Simulation summary

a-Ta₂O₅ (4.7 OH nm⁻²) bearing O-Ru(cymene)(chd·H)* from O-H* + Ru(cymene)(chd) → O-Ru(cymene)(chd·H)*, reaction Ru(cymene)(chd·H)* + H2 → RuH(cymene)* + chd·H2, 1.27 nm² supercell, gas pressure 10 Pa by transition-state theory on rev-vdW-DF2//r²SCAN+rVV10 (remark: not checked against measurements; a higher saddle may lie on the way; a lower path may exist; one patch of a glass that a learned potential made; other bonds change too; the saddle may be that of another motion; the slab has a lower form) => log10 of the net rate per site in s⁻¹, ignoring competing reactions (150 °C) -8.8, log10 of the net rate per site in s⁻¹, ignoring competing reactions (250 °C) -6.5, log10 of the net rate per site in s⁻¹, ignoring competing reactions (350 °C) -4.9, log10 of the net rate per site in s⁻¹, ignoring competing reactions (450 °C) -3.7
OH-terminated amorphous SiO₂ (4.1 OH nm⁻²), reaction C6H6O3P* + H* → C6H6 + HO3P* at a full inhibitor layer of phenylphosphonic acid (bound by PhPO3H2 + OH* → PC6H6O3* + H2O; 3.4 per nm²), 1.45 nm² surface unit cell by transition-state theory on HSE06-D3(BJ)//r²SCAN+rVV10 (remark: r2SCAN+rVV10 missed its lab check on layers' densities and losses; one patch of a glass that a learned potential made; other bonds change too; the loss may only thin the layer; the slab has a lower form; with estimated vibrations) => log10 of the net rate per site in s⁻¹, ignoring competing reactions (150 °C) -27.6, log10 of the net rate per site in s⁻¹, ignoring competing reactions (250 °C) -19.8, log10 of the net rate per site in s⁻¹, ignoring competing reactions (350 °C) -14.6, log10 of the net rate per site in s⁻¹, ignoring competing reactions (450 °C) -10.8
amorphous HfO2 with 6.7 OH per nm², reaction [C5H7O2]* + HfCpCl3 → Cl* + [C5H7O2]Hf(C5H5)Cl2* (HfCpCl3 = trichloro(cyclopentadienyl)hafnium) at a full inhibitor layer of acetylacetone (enol) (bound by Hacac + OH* → C5H7O2* + H2O; 3.3 per nm²), less one molecule per cell,, 1.19 nm² cell, gas at 10 Pa by transition-state theory on r²SCAN+rVV10 (remark: not checked against measurements; a higher saddle may lie on the way; an unconfirmed saddle; in the adsorbed product the ligand only bridges to the surface; one patch of a glass that a learned potential made; the product can fall back, so it assumes a further step that takes 1 s; with estimated vibrations) => log10 of the net rate per site in s⁻¹, ignoring competing reactions (150 °C) -8.9, log10 of the net rate per site in s⁻¹, ignoring competing reactions (250 °C) -10.0, log10 of the net rate per site in s⁻¹, ignoring competing reactions (350 °C) -10.8
bare Cu(111), reaction [C4H7O2]* + HfCl4 → Cl* + [C4H7O2]HfCl3* at a full inhibitor layer of butanoic acid (bound by nPrCOOH → C4H7O2* + ½ H2; 6.1 per nm²), less one molecule per cell,, 1.48 nm² cell, gas at 10 Pa by transition-state theory on r²SCAN+rVV10 (remark: not checked against measurements; from a constrained structure, not a true saddle; the top may be a constrained point on the way into the layer; with estimated vibrations) => log10 of the net rate per site in s⁻¹, ignoring competing reactions (150 °C) -5.8, log10 of the net rate per site in s⁻¹, ignoring competing reactions (250 °C) -4.8, log10 of the net rate per site in s⁻¹, ignoring competing reactions (350 °C) -4.1
Ru(0001) (clean surface), reaction Rh(acac)3 → Rh(acac)2* + acac* (Rh(acac)3 = tris(acetylacetonato)rhodium), 1.57 nm² supercell, gas pressure 10 Pa by transition-state theory on rev-vdW-DF2//r²SCAN+rVV10 (remark: this method missed its lab check on sticking probabilities; crowded by its periodic images; from a constrained structure, not a true saddle; the adsorbed molecule has a nearly broken bond; the product can fall back, so it assumes a further step that takes 1 s; with estimated vibrations) => log10 of the net rate per site in s⁻¹, ignoring competing reactions (150 °C) 2.2, log10 of the net rate per site in s⁻¹, ignoring competing reactions (250 °C) 2.5, log10 of the net rate per site in s⁻¹, ignoring competing reactions (350 °C) 2.2, log10 of the net rate per site in s⁻¹, ignoring competing reactions (450 °C) 2.0
bare TiN(100), reaction Mo(cht)(CO)3 → C10H7MoO3* + H* (by C-H scission, on the surface's metal atoms; Mo(cht)(CO)3 = tricarbonyl(cycloheptatriene)molybdenum) at a full inhibitor layer of trimethoxy(propyl)silane (bound by Si(nPr)(OMe)3 → SiC5H13O2* + CH3O*; 1.7 per nm²), 1.78 nm² cell, gas at 10 Pa by transition-state theory on rev-vdW-DF2//r²SCAN+rVV10 (remark: not checked against measurements; an unconfirmed saddle; assumes that the H is carried off; with estimated vibrations) => log10 of the net rate per site in s⁻¹, ignoring competing reactions (150 °C) -18.1, log10 of the net rate per site in s⁻¹, ignoring competing reactions (250 °C) -15.3, log10 of the net rate per site in s⁻¹, ignoring competing reactions (350 °C) -13.3
W(110) (clean surface), reaction [C2H6N]* + HfI4 → I* + [C2H6N]HfI3 at a full inhibitor layer of bis(dimethylamino)dimethylsilane (bound by SiMe2(NMe2)2 → SiC4H12N* + C2H6N*; 1.3 per nm²), 1.48 nm² supercell, gas pressure 10 Pa by transition-state theory on optB88-vdW//r²SCAN+rVV10 (remark: not checked against measurements; an unconfirmed saddle; with estimated vibrations) => log10 of the net rate per site in s⁻¹, ignoring competing reactions (250 °C) -3.7, log10 of the net rate per site in s⁻¹, ignoring competing reactions (350 °C) -3.4
amorphous WO3 with 4.1 OH per nm² (a model of tungsten's native oxide), reaction C4H10O3P* + H* → C4H10 + HO3P* at a full inhibitor layer of butylphosphonic acid (bound by BuPO3H2 + OH* → PC4H10O3* + H2O; 1.4 per nm²), 1.46 nm² cell by transition-state theory on r²SCAN+rVV10 (remark: this method missed its lab check on layers' densities and losses; a lower path may exist; one patch of a glass that a learned potential made; other bonds change too; with estimated vibrations) => log10 of the net rate per site in s⁻¹, ignoring competing reactions (150 °C) -19.7, log10 of the net rate per site in s⁻¹, ignoring competing reactions (250 °C) -13.4, log10 of the net rate per site in s⁻¹, ignoring competing reactions (350 °C) -9.2, log10 of the net rate per site in s⁻¹, ignoring competing reactions (450 °C) -6.1
bare Rh(111), reaction MoCl5 → MoCl4* + Cl* at a full inhibitor layer of aniline (bound by aniline → C6H6N* + ½ H2; 3.0 per nm²), less one molecule per cell,, 0.99 nm² cell, gas at 10 Pa by transition-state theory on r²SCAN+rVV10 (remark: not checked against measurements; other bonds change too; r2SCAN+rVV10's magnetism here may be an artefact; the inhibitors move aside, over an unknown barrier; the product can fall back, so it assumes a further step that takes 1 s; with estimated vibrations) => log10 of the net rate per site in s⁻¹, ignoring competing reactions (250 °C) 2.8, log10 of the net rate per site in s⁻¹, ignoring competing reactions (400 °C) 2.3, log10 of the net rate per site in s⁻¹, ignoring competing reactions (550 °C) 2.0
O-precovered Mo(110) (θ = 0.5 ML, threefold hollows, 2×1 structure), reaction [C6H5N]H* + Hf(NMe2)4 → [C6H5N]Hf(NMe2)3* + HNMe2 (Hf(NMe2)4 = tetrakis(dimethylamido)hafnium) at a full inhibitor layer of aniline (bound by aniline → C6H6N* + ½ H2; 3.9 per nm²), less one molecule per cell,, 1.82 nm² supercell, gas pressure 10 Pa by transition-state theory on r²SCAN+rVV10 (remark: not checked against measurements; from a constrained structure, not a true saddle; with estimated vibrations) => log10 of the net rate per site in s⁻¹, ignoring competing reactions (150 °C) -16.5, log10 of the net rate per site in s⁻¹, ignoring competing reactions (250 °C) -14.8, log10 of the net rate per site in s⁻¹, ignoring competing reactions (350 °C) -13.6
Si(100)-(2×1), with one H on each dimer atom, carrying the product of Si-H* + Ru(tmm)(CO)3 → Si-Ru(CO)3(tmm·H)*, reaction Ru(CO)3(tmm·H)* + H2 → RuH(CO)3* + tmm·H2, 1.18 nm² supercell, gas pressure 10 Pa by transition-state theory on HSE06-D3(BJ)//r²SCAN+rVV10 (remark: not checked against measurements; the precursor's own reaction is doubtful) => log10 of the net rate per site in s⁻¹, ignoring competing reactions (150 °C) -10.9, log10 of the net rate per site in s⁻¹, ignoring competing reactions (250 °C) -8.2, log10 of the net rate per site in s⁻¹, ignoring competing reactions (350 °C) -6.3, log10 of the net rate per site in s⁻¹, ignoring competing reactions (450 °C) -4.9
OH-terminated disordered RuO₂ layer on Ru(0001) at 3.8 OH/nm², modelling native ruthenium oxide, reaction O-H* + MoO2Br2 → O-MoOBr2(OH)*, 1.57 nm² supercell, gas pressure 10 Pa by transition-state theory on rev-vdW-DF2//r²SCAN+rVV10 (remark: this method missed its lab check on sticking probabilities; a structure isn't fully relaxed; includes a change of the surface's moments; its electronic state is in doubt; one patch of a glass that a learned potential made; other bonds change too; the adsorbed molecule has a nearly broken bond; the product can fall back, so it assumes a further step that takes 1 s; with estimated vibrations) => log10 of the net rate per site in s⁻¹, ignoring competing reactions (150 °C) -7.7, log10 of the net rate per site in s⁻¹, ignoring competing reactions (250 °C) -6.3, log10 of the net rate per site in s⁻¹, ignoring competing reactions (350 °C) -7.0, log10 of the net rate per site in s⁻¹, ignoring competing reactions (450 °C) -8.0
clean (100) surface of TiC, reaction HfCp(NMe2)3 → Hf(NMe2)3* + C5H5* (HfCp(NMe2)3 = (cyclopentadienyl)tris(dimethylamido)hafnium), 1.21 nm² supercell, gas pressure 10 Pa by transition-state theory on rev-vdW-DF2//r²SCAN+rVV10 (remark: this method missed its lab check on sticking probabilities; a higher saddle may lie on the way; a structure isn't fully relaxed; the product can fall back, so it assumes a further step that takes 1 s; the saddle covers only part of the step; with estimated vibrations) => log10 of the net rate per site in s⁻¹, ignoring competing reactions (150 °C) -11.8, log10 of the net rate per site in s⁻¹, ignoring competing reactions (250 °C) -13.4, log10 of the net rate per site in s⁻¹, ignoring competing reactions (350 °C) -14.4, log10 of the net rate per site in s⁻¹, ignoring competing reactions (450 °C) -15.1
bare tetragonal W₂N(001) (β-Mo₂N structure type), reaction Ru(EtCp)2 → C14H17Ru* + H* (by C-H scission, on the surface's metal atoms; Ru(EtCp)2 = bis(ethylcyclopentadienyl)ruthenium) at a full inhibitor layer of (dimethylamino)trimethylsilane (bound by SiMe3(NMe2) → SiC5H14N* + ½ H2; 2.0 per nm²), 1.46 nm² supercell, gas pressure 10 Pa by transition-state theory on rev-vdW-DF2//r²SCAN+rVV10 (remark: not checked against measurements; assumes that the H is carried off; its electronic state is in doubt; the slab has a lower form; the top may be a constrained point on the way into the layer; with estimated vibrations) => log10 of the net rate per site in s⁻¹, ignoring competing reactions (150 °C) -9.3, log10 of the net rate per site in s⁻¹, ignoring competing reactions (250 °C) -8.0, log10 of the net rate per site in s⁻¹, ignoring competing reactions (350 °C) -7.1
wurtzite CoO(0001) with 5.7 bridging OH per nm² (a model of cobalt's native oxide), reaction O-H* + RuCpEt(CO)2 → O-Ru(C5H5)(CO)2* + C2H6 (RuCpEt(CO)2 = dicarbonyl(cyclopentadienyl)(ethyl)ruthenium), 1.40 nm² cell, gas at 10 Pa by transition-state theory on HSE06-D3(BJ)//r²SCAN+rVV10 (remark: r2SCAN+rVV10 missed its lab check on sticking probabilities; with estimated vibrations) => log10 of the net rate per site in s⁻¹, ignoring competing reactions (150 °C) -13.0, log10 of the net rate per site in s⁻¹, ignoring competing reactions (250 °C) -10.9, log10 of the net rate per site in s⁻¹, ignoring competing reactions (350 °C) -9.4, log10 of the net rate per site in s⁻¹, ignoring competing reactions (450 °C) -8.4
amorphous MoO₃, OH coverage 4.1 nm⁻² (native MoOx model), reaction O-H* + Ru(tmm)(CO)3 → O-Ru(CO)3(tmm·H)* (Ru(tmm)(CO)3 = tricarbonyl(trimethylenemethane)ruthenium) at a full inhibitor layer of bis(dimethylamino)dimethylsilane (bound by SiMe2(NMe2)2 + H* → SiC4H12N* + C2H7N; 2.0 per nm²), less one molecule per cell,, 1.46 nm² supercell, gas pressure 10 Pa by transition-state theory on optB88-vdW//r²SCAN+rVV10 (remark: not checked against measurements; an unconfirmed saddle; one patch of a glass that a learned potential made; with estimated vibrations) => log10 of the net rate per site in s⁻¹, ignoring competing reactions (150 °C) -4.2, log10 of the net rate per site in s⁻¹, ignoring competing reactions (250 °C) -3.6, log10 of the net rate per site in s⁻¹, ignoring competing reactions (350 °C) -3.3
β-Si3N4(0001) with 6.0 OH and 6.0 NH per nm², carrying the product of O-H* + Ru(PhEt)(Et-chd) → O-Ru(PhEt)(Et-chd·H)*, reaction Ru(PhEt)(Et-chd·H)* + H2 → RuH(PhEt)* + Et-chd·H2, 1.50 nm² supercell, gas pressure 10 Pa by transition-state theory on ωB97M-V//r²SCAN+rVV10 (remark: not checked against measurements; a lower path may exist; the slab has a lower form) => log10 of the net rate per site in s⁻¹, ignoring competing reactions (150 °C) -7.7, log10 of the net rate per site in s⁻¹, ignoring competing reactions (250 °C) -5.6, log10 of the net rate per site in s⁻¹, ignoring competing reactions (350 °C) -4.3, log10 of the net rate per site in s⁻¹, ignoring competing reactions (450 °C) -3.3
Co(0001) (clean surface), reaction CoCp2 → Co(C5H5)* + C5H5* (CoCp2 = bis(cyclopentadienyl)cobalt) at a full inhibitor layer of butanethiol (bound by BuSH → C4H9S* + ½ H2; 6.1 per nm²), 1.47 nm² supercell, gas pressure 10 Pa by transition-state theory on rev-vdW-DF2//r²SCAN+rVV10 (remark: not checked against measurements; a surface atom is drawn up, over an unknown barrier; from a constrained structure, not a true saddle; its electronic state is in doubt; the final products' energy is unknown; with estimated vibrations) => log10 of the net rate per site in s⁻¹, ignoring competing reactions (150 °C) -56.8, log10 of the net rate per site in s⁻¹, ignoring competing reactions (250 °C) -46.2, log10 of the net rate per site in s⁻¹, ignoring competing reactions (350 °C) -39.0
OH-terminated amorphous Al₂O₃ (7.2 OH nm⁻²), reaction C8H11O2Si* + H2 → C8H12O2Si + H* at a full inhibitor layer of trimethoxy(phenyl)silane (bound by SiPh(OMe)3 + H* → SiC8H11O2* + CH4O; 1.8 per nm²), 1.11 nm² supercell, gas pressure 10 Pa by transition-state theory on rev-vdW-DF2//r²SCAN+rVV10 (remark: r2SCAN+rVV10 missed its lab check on layers' densities and losses; a higher saddle may lie on the way; one patch of a glass that a learned potential made; the slab has a lower form) => log10 of the net rate per site in s⁻¹, ignoring competing reactions (150 °C) -21.2, log10 of the net rate per site in s⁻¹, ignoring competing reactions (250 °C) -16.8, log10 of the net rate per site in s⁻¹, ignoring competing reactions (350 °C) -13.8, log10 of the net rate per site in s⁻¹, ignoring competing reactions (450 °C) -11.6
hydroxylated rutile SnO2(110), with 4.7 terminal OH and 4.7 bridging OH per nm², reaction O-H* + Ru(EtCp)2 → O-Ru(EtCp)* + EtCpH (Ru(EtCp)2 = bis(ethylcyclopentadienyl)ruthenium) at a full inhibitor layer of (dimethylamino)trimethylsilane (bound by SiMe3(NMe2) + H* → SiC3H9* + C2H7N; 2.3 per nm²), 1.29 nm² cell, gas at 10 Pa by transition-state theory on r²SCAN+rVV10 (remark: not checked against measurements; from a constrained structure, not a true saddle; its electronic state is in doubt; sensitive to the slab's thickness; the final products' energy is unknown; with estimated vibrations) => log10 of the net rate per site in s⁻¹, ignoring competing reactions (150 °C) -64.5, log10 of the net rate per site in s⁻¹, ignoring competing reactions (250 °C) -52.2, log10 of the net rate per site in s⁻¹, ignoring competing reactions (350 °C) -43.8
hydroxyl-covered wurtzite ZnO(0001) (bridging OH coverage 5.6 nm⁻²), reaction Ru(EtCp)2 → Ru(EtCp)* + EtCp* (Ru(EtCp)2 = bis(ethylcyclopentadienyl)ruthenium), 1.08 nm² supercell, gas pressure 10 Pa by transition-state theory on r²SCAN+rVV10 (remark: this method missed its lab check on sticking probabilities; crowded by its periodic images; the polar slab has an unscreened field; the product can fall back, so it assumes a further step that takes 1 s; the saddle covers only part of the step) => log10 of the net rate per site in s⁻¹, ignoring competing reactions (150 °C) -6.3, log10 of the net rate per site in s⁻¹, ignoring competing reactions (250 °C) -7.1, log10 of the net rate per site in s⁻¹, ignoring competing reactions (350 °C) -8.2, log10 of the net rate per site in s⁻¹, ignoring competing reactions (450 °C) -8.9
m-ZrO₂(1̄11) hydroxylated with 4.5 bridging OH nm⁻², reaction MoCl5 → MoCl4* + Cl* at a full inhibitor layer of ethanol (bound by EtOH + OH* → C2H5O* + H2O; 4.5 per nm²), less one molecule per cell,, 1.33 nm² supercell, gas pressure 10 Pa by transition-state theory on r²SCAN+rVV10 (remark: not checked against measurements; from a constrained structure, not a true saddle; in the adsorbed product the ligand only bridges to the surface; no saddle was found; other bonds change too; the product can fall back, so it assumes a further step that takes 1 s; with estimated vibrations) => log10 of the net rate per site in s⁻¹, ignoring competing reactions (250 °C) 4.1, log10 of the net rate per site in s⁻¹, ignoring competing reactions (400 °C) 4.1, log10 of the net rate per site in s⁻¹, ignoring competing reactions (550 °C) 2.3